DFT results

compound & symmetry & case & theory & remark & result \\
\hline
hydroxylated monoclinic HfO2(-111), with 2.3 terminal OH and 2.3 bridging OH per nm² & - & band of the skeletal bend at Hf bonded to five O (mixed with the Hf-O stretch of O bonded to two Hf; skeletal bend at Hf bonded to seven O; the higher in wavenumber of 2 such; one mode per cell) at the reacting site after the step O-H* + Hf(OMe)4 → O-Hf(OMe)3* + MeOH, 1.3 nm² cell & r2SCAN+rVV10 & not checked against measurements; the product may have lower forms & absolute IR intensity A per cell (E-field perpendicular to the surface) 32 km/mol \\
amorphous SiO$_2$ structure of typical density obtained via bond-switching moves & - & one CH4 molecule, at the minimum-energy site of one simulation cell, centre 3.07 Å from the closest atom of the guest-free glass, closest contact H···O = 2.56 Å & r2SCAN on r2SCAN+rVV10 geometries & not checked against measurements; the glass is a bond-switching model & E$_{sol}$ (vs. free gas, < 0 if bound) -0.03 eV \\
electron-impact dissociative attachment of AuF$_3$ gas forming AuF$_2$ and F⁻ & - & - & B2GP-PLYP-D3(BJ)//ωB97X-D3(BJ) & not checked against measurements; an electronic state is unsure & thermochemical reaction threshold ΔE(0 K) -1.60 eV \\
gaseous Ga(NMe3) & - & name: (trimethylamine)gallium & binary-encounter-Bethe (BEB) theory on Hartree-Fock orbitals with an ωB97M-V threshold & not checked against measurements & total electron impact ionisation cross-section at 8 eV 2.05 Å²; total electron impact ionisation cross-section at 10 eV 3.04 Å²; total electron impact ionisation cross-section at 12 eV 3.95 Å²; total electron impact ionisation cross-section at 15 eV 5.20 Å²; total electron impact ionisation cross-section at 20 eV 7.83 Å²; total electron impact ionisation cross-section at 30 eV 11.6 Å² \\
ZnO & P63mc & slip by 1/3[-12-10] on (10-10), between atomic planes 1.83 Å apart, under 3% compressive strain along the plane's normal, counting the work against that constant stress & LDA on r2SCAN geometries & not checked against measurements & unstable stacking-fault energy, relaxed only along the normal 1182 mJ/m² \\
the gas-phase dissociative electron attachment e⁻ + P(OEt)2 → P(OEt)⁻ + OEt & - & - & ωB97M-V//ωB97X-D3(BJ) & not checked against measurements; a structure keeps a stray imaginary mode & thermochemical reaction threshold ΔE(0 K) 2.90 eV \\
acid hydrolysis of the B–F bond in [BF$_3$–F]⁻ by H$_3$O⁺ in aqueous solution & - & 3 more waters included explicitly, 1 mol dm⁻³ etchant, proceeds directly with no adduct & LC-ωPBE-D3(BJ)/SMD//B3LYP-D4 & this method missed its lab check & largest free energy barrier at 25 °C measured from the reactants or any preceding minimum 134.4 kJ/mol; log10 of the Eyring rate constant per bond (s⁻¹) at 25 °C and 1 M etchant -10.7 \\
TaN & P-6m2 & Al migration by the vacancy mechanism, on N's site, paired with a vacancy of N & RPBE on r2SCAN geometries & not checked against measurements; may not be converged with the cell's size & solute–vacancy binding energy (positive = attractive) 0.76 eV \\
BH$_2$OC(CF$_3$)(CHC(CF$_3$)(O))(ads) → BHOC(CF$_3$)(CHC(CF$_3$)(O))(ads) + H(ads) on Ir(211) & - & - & optB88-vdW//rev-vdW-DF2 & not checked against measurements; a bond is so stretched that an adsorbate may be little more than its pieces & ΔE$_{rxn}$ (species adsorbed separately) -0.71 eV \\
W & Im-3m & free-standing 0.67 nm thick (110) film, 3 atomic layers, with 7 O atoms/nm² adsorbed in an ordered layer on the top face & r2SCAN & - & electronic density of states D(E$_F$) per atom of the conducting material 0.694 states/(eV atom) \\
0°-aligned SnS$_2$-on-ZrS$_2$ heterobilayer with AbC-BcA stacking order & - & stacking listed bottom to top, anions in uppercase, layers strained to a common in-plane lattice constant & rev-vdW-DF2 & not checked against measurements & valence band edge E$_v$ relative to the vacuum above the top surface -6.676 eV; E$_{CBM}$ − E$_{vac}$ (top side) -5.638 eV \\
amorphous In-Ga oxide (In:Ga = 3:1) & - & In atom (neighbours O at 2.07, 2.12, 2.17, 2.27 and 2.30 Å; nearest metal Ga at 3.10 Å; 4.79 Å from the defect) at an O vacancy (charge +1; the missing O was bonded to 2 In and 1 Ga; nearest metals Ga at 1.8 Å, In at 2.5 Å, In at 2.6 Å, Ga at 2.9 Å and In at 3.6 Å) & HSE06 on r2SCAN geometries & not checked against measurements; a learned potential made the glass; it may ionize in a larger cell; this method's Ga and In couplings were 30 to 70% too small in two measured radicals; the isotropic part lacks core polarization; this form is never the stable one in HSE06 & ¹¹⁵In isotropic hyperfine coupling constant 45.7 MHz; principal hyperfine parameter A$_{ii}$ of ¹¹⁵In (smallest in magnitude) 44.0 MHz; second-strongest principal hyperfine coupling to the indium-115 nucleus 44.6 MHz; largest-magnitude principal value of the ¹¹⁵In hyperfine tensor 48.5 MHz \\
bare β-Si3N4(0001) & - & etch step *NH + HBr(g) → Br (on 1 Si) + *NH-H (HBr splitting its H-Br bond; once the site has reacted with 1 HBr), 1.50 nm² cell & transition-state theory on HSE06-D3(BJ)//r2SCAN+rVV10 & not checked against measurements; the surface is metastable, as it has a lower form & decadic logarithm of the barrier-crossing rate constant in s⁻¹ from the adsorbed state at 25 °C 11.7 \\
Hf at the Cu(111)/TiN(111) coincidence interface with N-terminated TiN & - & ground-state solute site, one solute per 0.66 nm² of interface, lattice-matched at 4:3 surface cells with a 30° twist, TiN strained by -2.4% and -2.4% & r2SCAN & an idealized interface, with no sites tried inside the TiN; the two sides sheared, so it depends on the coverage & distance from the Hf solute to the nearest N atom 2.07 Å; distance from the Hf solute to the nearest Cu atom 2.58 Å; Hf solute charge from Bader analysis 1.98 e; V$_{Voronoi}$ of the Hf solute 11.4 Å³ \\
I2 adsorbed on Si-terminated IrSi(011) (axes b < a < c) & - & - & rev-vdW-DF2 & some starts fell apart, so it may be short-lived & minimum bond length from adsorbed-species iodine to surface silicon 2.58 Å; minimum bond length from adsorbed-species iodine to surface iridium 3.02 Å; r(I–I) within the adsorbate 2.96 Å \\
NH$_2$* → NH* + H* on the Al-terminated Al$_3$Ta(110) surface & - & - & rev-vdW-DF2 & not checked against measurements & ΔE$_{rxn}$ (species adsorbed separately) 0.35 eV \\
gas-phase reaction ZrBr(OMe)3 → ZrBr(OMe)2 + OMe & - & - & ωB97M-V//PBE0-D3(BJ) in PySCF & not checked against measurements & bond dissociation energy at 298 K (as an enthalpy) 469.7 kJ/mol \\
an extra Na atom in amorphous Ta50C25N25 & - & relaxed from the largest voids, mean over sites & RPBE on r2SCAN geometries & the same calculation in r2SCAN missed its lab check; a learned potential made the glass; some hops end in hardly any well; the glass settled further at some sites; other atoms move most in some hops; single hops understate the barrier to diffusion & lowest single-hop migration barrier 1.59 eV; solution energy at the saddle point of the lowest-barrier hop, relative to bulk Na 3.14 eV \\
a-InGaZnO$_4$ (low density, 5.24 g/cc) & - & Zn atom (bonded to 4 O; 3.10 Å from the defect) at interstitial H (charge +1; as a hydroxyl; nearest metals Ga at 2.5 Å, Zn at 2.7 Å, In at 2.9 Å, Ga at 3.0 Å and In at 3.0 Å) & HSE06 on r2SCAN geometries & such values missed their lab check; a learned potential made the glass & ⁶⁷Zn NQCC (C_Q) 26.7 MHz \\
gaseous GeCl3(OCH2CF3) & - & name: trichloro(2,2,2-trifluoroethoxy)germane & binary-encounter-Bethe (BEB) theory on Hartree-Fock orbitals with an ωB97M-V threshold & not checked against measurements & total electron impact ionisation cross-section at 100 eV 17.9 Å²; total electron impact ionisation cross-section at 200 eV 15.1 Å²; total electron impact ionisation cross-section at 500 eV 9.26 Å²; total electron impact ionisation cross-section at 1000 eV 5.72 Å² \\
Al on N's site in a stack of monoclinic HfO$_2$(010) between TiN(001) electrodes with 7.5 more O per nm² & - & electrode surface layer at interface 1, local coordination 5×Ti, areal concentration 9.4×10¹³ cm⁻² & r2SCAN & one site in one model; the defect moves or rebonds away from this site; includes another atom's leaving its site; includes a wider rearrangement of the stack; not checked against measurements & formation energy at the electrode's Fermi level (against fcc Al and N2 molecules) -2.57 eV \\
tetragonal (P42/nmc) ZrO$_2$:Ba with Ba at a cation-site fraction of 3.12% and compensating V_O at an O-site fraction of 1.56% & - & coherent with the (001) plane of the polar phase at +1% biaxial strain, in its own most stable orientation, one SQS supercell (Zr$_{31}$BaO$_{63}$) & r2SCAN+rVV10 & not checked against measurements; the tetragonal cell is distorted, and is tetragonal only on average & smallest pseudocubic lattice constant 5.094 Å; intermediate pseudo-cubic cell parameter 5.113 Å; longest edge of the pseudocubic cell 5.344 Å \\
a regular Zr-O bond near the interface of amorphous ZrO2 on amorphous SiO2 & - & 2.1 Å into the amorphous ZrO2 from interface 1, total charge 0, reaction: Zr-O + H2O → Zr-OH + H-O & RPBE + transition-state theory with a kT/h prefactor & one path at one site in one model; the bonds that change differ from those named; an end point may not be fully relaxed; may include a change elsewhere in the stack; more than one step, with one saddle converged; not checked against measurements & common logarithm of the forward rate coefficient in s⁻¹, with zero-point correction, at 125 °C -6.0; common logarithm of the forward rate coefficient in s⁻¹, with zero-point correction, at 400 °C 2.0 \\
the aqueous cleavage of the Si-N bond of Si(OH)2-NH in the ring Si(OH)2NH(SiH2NH)2 (a cluster model of silicon nitride) by acid hydrolysis with H3O⁺ & - & 3 further explicit waters, etchant at 1 mol/L, associative path & ωB97M-V/SMD//B3LYP-D4 & this method missed its lab check; in ωB97M-V/SMD it lies below a neighboring minimum, so is no barrier from that side & ΔG‡ of TS2 (2 H transfers) measured from the separated reactants at 25 °C 37.1 kJ/mol; free energy at 25 °C of the third activated complex (cleavage of the Si-N bond) with the separated reactants taken as zero 44.8 kJ/mol \\